First-principles data

crystal & space group & theory & remark & E$_{mix}$ (ref. Sr$_{2}$AlNbO$_{6}$ and Ca$_{2}$AlNbO$_{6}$, both Fm-3m) [meV per atom] \\
\hline
SrCaAlNbO6 & F-43m & B1WC & doubtful: the cell and its end members may not have kept one structure & 2.853 \\